Calculated properties

| Formula | Space group | System | Functional | Remark | ΔEf [eV atom⁻¹] | experiment |
|---|---|---|---|---|---|---|
| chromium iron cobalt silicide (CrFeCoSi) | F-43m | - | PET-OMat-S (machine-learned potential) | - | -0.24 | - |
| Ta3CN2 | Ama2 | - | PET-OMat-S (machine-learned potential) | - | -0.90 | - |
| tantalum niobium oxide (TaNb5O15) | P1 | - | GGA-PBEsol | - | -2.70 | - |
| TiTa3Mo4 | Cmm2 | - | WC | doubtful: it includes the strain energy of another functional's geometry | -0.07 | - |
| CdHgSeTe | R3m | - | GGA-PBE | doubtful: it includes the strain energy of another functional's geometry | -0.31 | - |
| ZrSeTe | P3m1 | - | LDA | doubtful: it includes the strain energy of another functional's geometry | -1.13 | - |
| GeTiO3 | R-3 | - | GGA-PBEsol | - | -2.37 | - |
| zirconium niobium nitride (ZrNbN2) | P-6m2 | - | GGA-PBE | - | -1.37 | - |
| hafnium tin selenide (HfSn2Se6) | C2/m | sheet, 1 monolayer | PBE+D3(BJ) | - | -0.55 | - |
| palladium(II) selenide (PdSe) | P63/mmc | - | GGA-PBEsol | - | -0.30 | - |
| Al4As3Sb | Amm2 | - | SevenNet-0 (machine-learned potential) | - | -0.40 | - |
| Bi2Se3 | Pnma | - | LDA | doubtful: it includes the strain energy of another functional's geometry | -0.34 | Bi2Se3 (tetradymite type, R-3m): formation enthalpy -140 kJ/mol (273 K) |